interstitial B in the coincidence interface of NiSi₂(111), terminated by Si, with TiN(111), terminated by N, one solute per 0.88 nm² of interface, lattice-matched at 7:12 surface cells with a 10.9° twist, mismatch strain of -2.8% and -2.8% taken up by TiN / PBEsol (remark: not checked against measurements; an idealized interface, with no sites tried inside the TiN) / E_seg,min (bulk interstitial reference in NiSi₂, negative = bound): -3.88 eV
dissociation of adsorbed SiH₂Cl₂ into adsorbed SiH₂Cl and Cl on W-covered, Si-terminated tetragonal WSi₂(112) (18.5 W nm⁻²), lateral cell area: 1.24 nm² / rev-vdW-DF2 (remark: this method missed its lab check on clean surfaces' barriers; an adsorbed state may be short-lived; the layer is metastable; only an estimate, as no saddle converged; further bonds break past the saddle) / reverse activation barrier from the separately adsorbed products: 1.23 eV
bare (110) surface of GaAs, etch step *GaBr + Br2(g) → *GaBr-Br + Br (on 1 As), where Br is shared with Ga (Br2 splitting its Br-Br bond; once the site has reacted with 1 Br2), 1.35 nm² slab model / HSE06-D3(BJ)//r2SCAN+rVV10 (remark: not checked against measurements; a barrierless path may exist; a higher saddle may lie on the way; a lower path may exist; the molecule first splits at other atoms; the saddle covers only a later part of the step; the saddle covers only part of the step) / reverse barrier: 0.17 eV
Zr segregant at the coincidence interface between Ir(111) and β-Si₃N₄(0001), one solute per 1.60 nm² of interface, lattice-matched at 25:3 surface cells with a 30° twist, mismatch strain of 3.2% and 3.2% taken up by Si₃N₄ / r2SCAN (remark: this method missed its lab check; an idealized interface, with no sites tried inside the Si3N4; the fracture surfaces are metastable) / solute-induced change in the work of separation per solute atom in the Rice-Wang model, solute on the Ir side after fracture (negative = embrittling): 1.24 eV / change in work of separation per unit area (solute on the Ir fracture surface): 0.12 J m⁻²
OOH adsorbed on Ru(0001) precovered with 5.9 CH3 per nm², 1.02 nm² cell / optB88-vdW//rev-vdW-DF2 (remark: the same calculation in rev-vdW-DF2 missed its lab check on clean surfaces; an adsorbed state may be short-lived; a bond is so stretched that an adsorbate may be little more than its pieces; includes a transfer of charge that depends on the cell, and is probably overstated) / ΔE_ads relative to the clean surface (positive = weaker adsorption): 0.35 eV
individual Ge atom on the (100) surface of Pd / PBEsol (remark: not checked against measurements) / adatom adsorption energy E_ads (gas-phase atom as zero, negative if bound): -6.420 eV
association equilibrium [MoO₄]²⁻ + C₆H₆O ⇄ [MoO₃(C₆H₅O)(OH)]²⁻ in aqueous medium, ligand, in any protonation state: phenolate / r2SCAN-D4/SMD//B3LYP-D4 with no outer waters (remark: not checked against measurements, and ωB97M-V/SMD's mean absolute error on binding constants is 9.3 log units) / logarithmic equilibrium constant log K at 25 °C: -6.7
non-crystalline In-Ga oxide of metal composition In:Ga = 1:5, In atom (bonded to 5 O; 2.61 Å from the defect) at an O vacancy holding two H (charge +2; as one H on metal and a hydroxyl; the missing O was bonded to 3 Ga; nearest metals Ga at 1.9 Å, Ga at 1.9 Å, Ga at 3.1 Å, Ga at 3.8 Å and Ga at 3.9 Å) / LAK on r2SCAN geometries (remark: such values missed their lab check, which had only other elements; a learned potential made the glass) / quadrupole coupling constant C_Q of ¹¹⁵In: -231 MHz
gaseous TeMe(NiPr2), name: (diisopropylamido)(methyl)tellurium / ωB97M-V//ωB97X-D3(BJ) (remark: the ion is at best metastable) / change in cation energy upon geometry optimization from the neutral structure: -0.73 eV
product complex for the gas-phase ligand-exchange reaction GaF₃ + SiCl(CH₃)₃ → GaClF₂ + SiF(CH₃)₃, singlet state / ωB97X-D3(BJ) / Si-F bond distance (bond that forms during the reaction): 1.70 Å / Mayer bond index of the Si-F bond that the reaction creates: 0.76
ruthenium monosilicide [Pm-3m, No. 221], isolated [111] nanowire with a diameter of 0.87 nm, made, 24-atom Ru₁₂Si₁₂ repeat unit / RPBE on rescaled r2SCAN geometries (remark: not checked against measurements) / per-atom excess energy E_exc vs. bulk (0 K): 0.676 eV per atom / excess energy per unit nominal surface area at 0 K: 1.85 J m⁻²
adsorbate-free Pt(111) surface, ordered monolayer of the alkyne C8H6 (R-C≡CH → RCC* + ½ H2, R = phenyl) / optB88-vdW on rev-vdW-DF2 geometries (remark: this kind of calculation missed its lab check; at one density or more, includes a rearrangement of the surface) / most stable coverage by energy per molecule (among 3.75, 4.28 and 5): 5.00 molecules/nm²
gas-phase proton-transfer reaction SiH₂I₂ + PH₃ → PH₂SiHI₂ + H₂ / CCSD(T)//ωB97X-D3(BJ) / 298 K reaction enthalpy: -13.5 kJ mol⁻¹
hydroxylated monoclinic HfO2(-111), with 2.3 terminal OH and 2.3 bridging OH per nm², Sb atom (in C4H12N2Sb; bonded to 2 N, and to O of the surface) of the adsorbed product of the step O-H* + Sb(NMe2)3 → O-Sb(NMe2)2* + HNMe2, coverage 0.76 per nm² / PBEsol ΔSCF on r2SCAN+rVV10 geometries (remark: not checked against measurements; the product may have lower forms; less sure, as electrons probably drifted into a level that the hole pulls down) / core-level Sb 3d5/2 binding-energy shift (relative to Sb bonded to 3 N in gaseous Sb(NMe2)3): 0.52 eV
amorphous In-Zn oxide (In:Zn = 2:1), O atom (bonded to 2 In and 2 Zn; 3.57 Å from the defect) at interstitial H (charge -1; as H on metal; nearest metals Zn at 1.6 Å, Zn at 2.4 Å, In at 2.7 Å, In at 3.3 Å and In at 3.4 Å) / LAK on r2SCAN geometries (remark: such values missed their lab check; a learned potential made the glass; usually not the lowest form at this charge) / ¹⁷O quadrupolar coupling constant C_Q: -1.65 MHz
Wulff-shaped particle of α-PbO2-type (Pbcn) GeO2, Δμ(H2O) of -1.5 eV w.r.t. an isolated water molecule at 0 K, bulk and surface contributions only / LDA on r2SCAN+rVV10 geometries (remark: the same calculation in r2SCAN+rVV10 missed its lab check; rough under about 2 nm) / equivalent sphere diameter below which it is more stable than the rutile (P42/mnm) phase (at that phase's density): 1.5 nm
wurtzite gallium nitride [P6₃mc, No. 186], beryllium–magnesium defect pair (Be_Ga–Mg_Ga), overall spin moment 1 μB when the defect charge is -1, 0 μB when it is -2 / DD-r2SCAN (remark: the pair isn't bound at some charges; such values missed their lab check) / effective phonon energy ħΩ in charge state -1, along the -1/-2 configuration coordinate: 42 meV / relaxation energy in charge state -2, from the equilibrium geometry of charge state -1: 0.75 eV / Huang–Rhys factor S for relaxation in charge state -2 from the geometry of charge state -1: 14 / effective phonon energy ħΩ in charge state -2, along the -1/-2 configuration coordinate: 49 meV / FWHM at 0 K of the luminescence from electron capture by a centre of charge -1: 0.49 eV
WSSe/WSSe bilayer whose lower layer has its Se side up and upper layer its Se side down (S-W-Se then Se-W-S from the bottom), stacked midway between AbA BcB and AbA CaC, anion sites in capitals, lowest plane first, at a biaxial strain of +2% / HSE06-D3(BJ) on r2SCAN+rVV10 geometries (remark: not checked against measurements; sensitive to the layer spacing, which this method didn't relax) / relative energy with respect to AbA BcB stacking: 28.54 meV per unit cell
non-crystalline In-Zn oxide of metal composition In:Zn = 1:1, In atom (bonded to 5 O; 3.81 Å from the defect) at an O vacancy with one H 2.3 Å away (charge -1; as H on metal; the missing O was bonded to 1 In and 3 Zn; the metals nearest to the vacant site are In at 1.5 Å, Zn at 1.7 Å, Zn at 1.9 Å, Zn at 2.4 Å and Zn at 3.4 Å) / LAK on r2SCAN geometries (remark: such values missed their lab check, which had only other elements; a learned potential made the glass; it may ionize in a larger cell; metals trap two of the electrons, and in HSE06 such forms are almost never as stable as charge +1) / quadrupole coupling constant C_Q of ¹¹⁵In: -127 MHz
surface dissociation step CHC(C)NH₂* + * → CHC(C)NH* + H* on Co/Si-terminated CoSi₂(110) / RPBE//rev-vdW-DF2 / forward activation barrier from the adsorbed reactant: 1.12 eV
hydroxylated α-cristobalite SiO₂(101) (single silanols, 4.9 OH/nm²), band of the Si-H stretch of SiH bonded to two N and O (one mode per cell) at the reacting site after the step O-SiMe3* + SiH(NMe2)3 → O-SiH(NMe2)2* + SiMe3(NMe2) (earlier: SiMe3(NMe2) binds at O-H and loses NMe2 as HNMe2), A_cell = 1.6 nm² / PBEsol (remark: not checked against measurements; the product may have lower forms; rough, from few k-points) / IR band intensity per simulation cell (sum over both field directions parallel to the surface): 680 km/mol
rhodium aluminide [Pm-3m, No. 221], Na dissolved, chemical-potential range limited by precipitation of the pure elements or by vacancies forming spontaneously, without other compounds as competing phases / optB86b-vdW on r2SCAN geometries (remark: the same calculation in r2SCAN missed its lab check; this route is in doubt) / Rh-rich equilibrium activation enthalpy of diffusion via V_Rh, with its most stable site as the zero of energy: 8.29 eV / equilibrium activation energy for diffusion by the Al vacancy mechanism, relative to its most stable site (Rh-rich limit): 2.12 eV / equilibrium activation energy for diffusion by the Rh vacancy mechanism, relative to its most stable site (Al-rich limit): 3.20 eV / Al-rich equilibrium activation enthalpy of diffusion via V_Al, with its most stable site as the zero of energy: 3.95 eV
the reaction SiH3CH3* → SiH2CH3* + H* on Si-terminated NbSi2(10-12) precovered with 9.1 Cl per nm², 1.53 nm² cell / RPBE//rev-vdW-DF2 (remark: the surface itself rearranges; the layer rearranges into a higher form than its reference, and a lower one may exist; the layer rearranges into a lower form than its reference; the layer has a lower arrangement that the search missed; the search may have missed a lower arrangement of the layer; may include a further rebuilding of the surface; the barrier may be far too high, as the top wasn't joined to the reactant; getting through the layer probably has a higher barrier; no saddle, as the path falls straight to the products) / E_max(proposed path) − E(separately adsorbed products): 0.27 eV
amorphous mixed oxide of indium, gallium and zinc in the atomic proportions 5:1:3, In atom (bonded to 5 O; 2.84 Å from the defect) at an O vacancy (charge 0; the missing O was bonded to 3 In and 1 Zn; nearest metals Zn at 1.7 Å, In at 2.0 Å, In at 2.2 Å, In at 2.8 Å and Zn at 3.0 Å) / r2SCAN (remark: such values missed their lab check, which had only other elements; a learned potential made the glass; it may ionize in a larger cell) / quadrupole coupling constant C_Q of ¹¹⁵In: -307 MHz / asymmetry parameter η of the electric field gradient tensor: 0.34
reactant-side complex (gas-phase ligand exchange, IrCl(CO)₃ + Al(C₂H₅)₃ → Ir(C₂H₅)(CO)₃ + Al(C₂H₅)₂Cl), singlet state / PW6B95-D3(BJ)//ωB97X-D3(BJ) (remark: not checked against measurements) / H_rel (298 K, separated reactants as zero): -62.5 kJ mol⁻¹
monoclinic ZrO2 [P21/c], vanadium (V, which isn't a vacancy) on Zr's site, charge -1, spin 1, about C1 symmetry, nucleus: O with 2 Zr at 2.03 to 2.11 Å and 1 V at 2.05 Å, 2.05 Å from the atom with the most spin / DD-PBE0 on HSE06 geometries / isotropic hyperfine parameter a for ¹⁷O: 3.49 MHz / ¹⁷O anisotropic HFCC A_aniso (A∥ = A_iso + 2A_aniso): 1.30 MHz / ¹⁷O quadrupole coupling constant: -1.96 MHz / Voronoi spin population of the atom: 0.025 electrons
initially bare bixbyite Y2O3(111), after replacing 6.2 O per nm² by 2 Br each, 1.94 nm² cell / r2SCAN+rVV10 (remark: a rebuilt layer, which a real surface needn't reach; from a provisional projection) / mean ICOHP per Br-Y bond, added Br with 3 Y neighbors: -2.41 eV / ICOBI-derived mean bond order of Br–Y bonds formed by added Br having 3 Y in the first coordination shell: 0.39
non-crystalline Ga-Zn oxide of metal composition Ga:Zn = 1:2, Zn atom (bonded to 4 O at 1.94 to 2.12 Å), quenched structure 3, no defects / r2SCAN (remark: such values missed their lab check; a learned potential made the glass) / nuclear quadrupole coupling constant C_Q of ⁶⁷Zn: 13.3 MHz / asymmetry parameter η of the electric field gradient tensor: 0.53
reaction Al(C2H5)3* → Al(C2H5)2* + C2H5* on Al-terminated θ-CuAl2(001) precovered with 2.2 Me-amd per nm², 1.83 nm² cell, Me-amd: N,N'-dimethylacetamidinate / rev-vdW-DF2 (remark: the layer has a lower arrangement that the search missed; the barrier may be too high, as the path starts above the reactants' lowest state; the saddle has no imaginary mode on a rigid slab; the layer rearranges into a higher form than its reference, and a lower one may exist) / length of the breaking Al-C bond in the transition state: 2.66 Å / total net Bader charge of the adsorbed species in the TS geometry: -0.50 e / E_ZPE(TS) − E_ZPE(IS): 0.03 eV
cobalt [P6₃/mmc, No. 194], tensile loading in the [0001] direction, uniaxial stress state / PBEsol (remark: past the first instability in PBEsol) / length of the most stretched Co–Co bond at 27.5% tensile strain: 2.878 Å / length of the most stretched Co–Co bond at 30% tensile strain: 2.921 Å / length of the most stretched Co–Co bond at 32.5% tensile strain: 2.964 Å / length of the most stretched Co–Co bond at 35% tensile strain: 3.007 Å
bixbyite indium oxide [Ia-3, No. 206], magnesium–silicon defect pair (Mg_In–Si_In), charge +1, spin 1/2, on the In site with 6 O at a mean 2.18 Å and the In site with 6 O at a mean 2.19 Å, about C1 symmetry, nucleus: In with 6 O at 2.12 to 2.29 Å, 2.24 Å from the atom with the most spin / HSE06 (remark: a lower, rearranged state exists; the isotropic part lacks core polarization) / isotropic hyperfine coupling constant a_iso for ¹¹⁵In: -64.4 MHz / axial component of the ¹¹⁵In hyperfine tensor, (A∥ − a_iso)/2: -2.58 MHz
reaction Ru(Me-amd)2* → Ru(Me-amd)* + Me-amd* on Al/Ru-terminated RuAl(110), Me-amd: N,N'-dimethylacetamidinate / harmonic transition-state theory on optB88-vdW//rev-vdW-DF2 (remark: the same calculation in rev-vdW-DF2 missed its lab check on barriers; the barrier may be far too high, as the path may not begin at the reactant's lowest pose) / log10 k_fwd (s⁻¹) at 200 °C: -4.9 / log10 k_fwd (s⁻¹) at 300 °C: -1.6 / log10 k_fwd (s⁻¹) at 400 °C: 0.7 / log10(k_rev/s⁻¹) at 300 °C, per site at unit coverages: -1.7